Computed values

| compound | space group | method | volume dependence of the magnetic moment, ∂ln m/∂ln V | bulk modulus under hydrostatic loading [GPa] |
|---|---|---|---|---|
| CrSb₂Se₄ | C2/m | r2SCAN+rVV10 | 0.04 | 25.9 |
| MnZn6 | Fm-3m | DFT (r2SCAN) | 1.12 | 82.9 |